{"formula": "m-zirconium(IV) oxide", "case": "nearest-neighbor F_{O}–V_{Zr} pair, defect charge -3, O site with CN = 3, host d(O–Zr) = 2.05–2.16 Å", "xc": "r²SCAN", "remark": "such values missed their lab check", "initial-state O 1s binding-energy shift from the perfect crystal (one atom 3.3 Å from the defect's centre) [eV]": -0.37, "initial-state O 1s binding-energy shift from the perfect crystal (one atom 3.4 Å from the defect's centre) [eV]": -0.46, "initial-state O 1s binding-energy shift from the perfect crystal (one atom 3.5 Å from the defect's centre, the lower in value of 2 sorts there) [eV]": -0.96, "initial-state O 1s binding-energy shift from the perfect crystal (one atom 3.5 Å from the defect's centre, the higher in value of 2 sorts there) [eV]": -0.42, "initial-state O 1s binding-energy shift from the perfect crystal (mean over 2 atoms 3.6 Å from the defect's centre) [eV]": -0.34}
{"formula": "monoclinic hafnium(IV) oxide", "case": "nearest-neighbor Si_{Hf}–Sn_{Hf} pair, in the q = -2 charge state", "xc": "r²SCAN", "remark": "such values missed their lab check", "initial-state O 1s binding-energy shift from the perfect crystal (one atom 4.0 Å from the defect's centre) [eV]": -0.72, "initial-state O 1s binding-energy shift from the perfect crystal (one atom 4.1 Å from the defect's centre) [eV]": -0.81}
{"formula": "monoclinic HfZrO4 (hafnium zirconate)", "sg": "No. 7", "case": "nearest-neighbor Mg_{Hf}–N_{O} pair, polar orthorhombic phase, alternating Hf/Zr (001) layers, charge state -1, O site coordinated by 2 Hf (2.04–2.14 Å) and 1 Zr (2.17 Å)", "xc": "r²SCAN", "remark": "such values missed their lab check", "initial-state O 1s binding-energy shift from the perfect crystal (one atom 1.3 Å from the defect's centre) [eV]": 1.11, "initial-state O 1s binding-energy shift from the perfect crystal (one atom 2.2 Å from the defect's centre) [eV]": -0.61, "initial-state O 1s binding-energy shift from the perfect crystal (one atom 2.4 Å from the defect's centre) [eV]": -0.55, "initial-state O 1s binding-energy shift from the perfect crystal (one atom 2.6 Å from the defect's centre) [eV]": -0.47, "initial-state O 1s binding-energy shift from the perfect crystal (one atom 3.0 Å from the defect's centre) [eV]": -0.52, "initial-state O 1s binding-energy shift from the perfect crystal (one atom 3.1 Å from the defect's centre, the lower in value of 2 sorts there) [eV]": -0.58}
{"formula": "monoclinic InGaZnO4 (indium gallium zinc oxide)", "sg": "No. 10", "case": "nearest-neighbor H_{i}–O_{i} pair, q = +1 defect on the O lattice site whose nearest neighbours are 1 Ga (1.94 Å) and 3 In (2.21–2.23 Å), Ga/Zn row-ordered structure", "xc": "r²SCAN", "remark": "such values missed their lab check", "initial-state O 1s binding-energy shift from the perfect crystal (mean over 2 atoms 1.1 Å from the defect's centre) [eV]": 1.87, "initial-state O 1s binding-energy shift from the perfect crystal (one atom 1.7 Å from the defect's centre) [eV]": 1.80, "initial-state O 1s binding-energy shift from the perfect crystal (one atom 2.7 Å from the defect's centre) [eV]": 0.25, "initial-state O 1s binding-energy shift from the perfect crystal (one atom 2.8 Å from the defect's centre) [eV]": 0.39, "initial-state O 1s binding-energy shift from the perfect crystal (one atom 2.9 Å from the defect's centre) [eV]": 0.33, "initial-state O 1s binding-energy shift from the perfect crystal (one atom 3.0 Å from the defect's centre) [eV]": 0.18}
{"formula": "bixbyite diindium trioxide", "case": "nearest-neighbor Ga_{In}–F_{i} pair, q = -1, In site (6 × O, 2.18 Å)", "xc": "r²SCAN", "remark": "such values missed their lab check", "initial-state O 1s binding-energy shift from the perfect crystal (one atom 0.8 Å from the defect's centre) [eV]": -0.87, "initial-state O 1s binding-energy shift from the perfect crystal (one atom 2.3 Å from the defect's centre) [eV]": -0.40, "initial-state O 1s binding-energy shift from the perfect crystal (one atom 2.7 Å from the defect's centre, the lower in value of 2 sorts there) [eV]": -0.46, "initial-state O 1s binding-energy shift from the perfect crystal (one atom 2.7 Å from the defect's centre, the higher in value of 2 sorts there) [eV]": -0.38, "initial-state O 1s binding-energy shift from the perfect crystal (one atom 2.8 Å from the defect's centre) [eV]": -0.40, "initial-state O 1s binding-energy shift from the perfect crystal (one atom 3.2 Å from the defect's centre) [eV]": -0.45}
{"formula": "alpha-quartz SiO2", "sg": "P3221", "case": "interstitial H, charge -1", "xc": "r²SCAN", "remark": "such values missed their lab check", "initial-state O 1s binding-energy shift from the perfect crystal (one atom 3.2 Å from the defect's centre) [eV]": -0.70, "initial-state O 1s binding-energy shift from the perfect crystal (one atom 3.3 Å from the defect's centre) [eV]": -2.27}
{"formula": "A-lanthanum sesquioxide", "case": "Al_{La} center, in the q = 0 charge state", "xc": "r²SCAN", "remark": "such values missed their lab check", "initial-state O 1s binding-energy shift from the perfect crystal (mean over 3 atoms 1.8 Å from the defect's centre, the lower in value of 2 sorts there) [eV]": 0.08, "initial-state O 1s binding-energy shift from the perfect crystal (one atom 1.8 Å from the defect's centre, the higher in value of 2 sorts there) [eV]": 0.19, "initial-state O 1s binding-energy shift from the perfect crystal (mean over 3 atoms 3.6 Å from the defect's centre) [eV]": -0.34}
{"formula": "ZnO (zinc monoxide)", "case": "nearest-neighbor Ag_{Zn}–V_{O} pair, in the q = -1 charge state", "xc": "r²SCAN", "remark": "such values missed their lab check", "initial-state O 1s binding-energy shift from the perfect crystal (mean over 3 atoms 2.8 Å from the defect's centre) [eV]": -0.93, "initial-state O 1s binding-energy shift from the perfect crystal (one atom 3.1 Å from the defect's centre) [eV]": -0.45, "initial-state O 1s binding-energy shift from the perfect crystal (mean over 3 atoms 3.3 Å from the defect's centre) [eV]": -0.40, "initial-state O 1s binding-energy shift from the perfect crystal (mean over 2 atoms 3.6 Å from the defect's centre) [eV]": -0.34, "initial-state O 1s binding-energy shift from the perfect crystal (mean over 2 atoms 3.7 Å from the defect's centre) [eV]": -0.30}
{"formula": "orthorhombic Si2N2O (disilicon dinitride oxide)", "sg": "No. 36", "case": "nearest-neighbor N_{O}–O_{N} pair, in the q = -2 charge state", "xc": "r²SCAN", "remark": "such values missed their lab check", "initial-state O 1s binding-energy shift from the perfect crystal (one atom 0.8 Å from the defect's centre) [eV]": -3.20, "initial-state N 1s binding-energy shift from the perfect crystal (one atom 2.4 Å from the defect's centre) [eV]": -2.11, "initial-state N 1s binding-energy shift from the perfect crystal (one atom 2.5 Å from the defect's centre) [eV]": -1.50, "initial-state N 1s binding-energy shift from the perfect crystal (one atom 2.6 Å from the defect's centre) [eV]": -1.33, "initial-state N 1s binding-energy shift from the perfect crystal (one atom 2.7 Å from the defect's centre) [eV]": -1.11, "initial-state O 1s binding-energy shift from the perfect crystal (one atom 3.0 Å from the defect's centre) [eV]": -1.77}
{"formula": "beta-gallium sesquioxide", "sg": "No. 12", "case": "Ga_{i} center, defect charge +3, Ga site with CN = 6, host d(Ga–O) = 1.94–2.08 Å", "xc": "r²SCAN", "remark": "such values missed their lab check", "initial-state O 1s binding-energy shift from the perfect crystal (mean over 2 atoms 2.0 Å from the defect's centre) [eV]": 1.67, "initial-state O 1s binding-energy shift from the perfect crystal (one atom 2.1 Å from the defect's centre) [eV]": 1.45, "initial-state O 1s binding-energy shift from the perfect crystal (one atom 2.2 Å from the defect's centre, the lower in value of 2 sorts there) [eV]": 1.56, "initial-state O 1s binding-energy shift from the perfect crystal (mean over 2 atoms 2.2 Å from the defect's centre, the higher in value of 2 sorts there) [eV]": 1.71, "initial-state O 1s binding-energy shift from the perfect crystal (one atom 3.4 Å from the defect's centre, the lower in value of 2 sorts there) [eV]": 1.96, "initial-state O 1s binding-energy shift from the perfect crystal (one atom 3.4 Å from the defect's centre, the higher in value of 2 sorts there) [eV]": 2.04}
{"formula": "cassiterite (tin(IV) oxide)", "case": "Mg_{Sn} center, in the q = -2 charge state", "xc": "r²SCAN", "remark": "such values missed their lab check", "initial-state O 1s binding-energy shift from the perfect crystal (mean over 4 atoms 2.1 Å from the defect's centre, the lower in value of 2 sorts there) [eV]": -1.64, "initial-state O 1s binding-energy shift from the perfect crystal (mean over 2 atoms 2.1 Å from the defect's centre, the higher in value of 2 sorts there) [eV]": -1.51, "initial-state O 1s binding-energy shift from the perfect crystal (mean over 4 atoms 3.6 Å from the defect's centre) [eV]": -0.68}
{"formula": "MgO", "sg": "Fm-3m", "case": "Zn on Mg's site, charge 0", "xc": "r²SCAN", "remark": "such values missed their lab check", "initial-state O 1s binding-energy shift from the perfect crystal (mean over 6 atoms 2.1 Å from the defect's centre) [eV]": 0.15}